Simulation summary

1. Li3LaAg4 [Im-3m]: PW91 (remark: doubtful: the cell and its end members may not have kept one structure) energy relative to the composition-weighted average of LiAg and LaAg in their Pm3̄m forms 166.2 meV atom⁻¹